DFT results

orthorhombic Ti2N2O (Cmc2_1), strained +3.6% in shear between [100] and [001] / DFT-LDA (remark: doubtful) / mh* (harmonic average over directions): 1.705 mₑ
trigonal GaAlSeS (P3m1) / optB88-vdW / effective mass of electrons: 0.56 mₑ